| compound | method | remark | smallest bond length between C of the adsorbate and Ir of the surface [Å] | smallest bond length between H of the adsorbate and Ir of the surface [Å] | max. C-H bond length (adsorbate) [Å] | C–C bond length in the adsorbate [Å] |
|---|---|---|---|---|---|---|
| CH2CH* on Ir(100) | rev-vdW-DF2 | some starts fell apart, so it may be short-lived | 2.08 | 1.74 | 1.31 | 1.47 |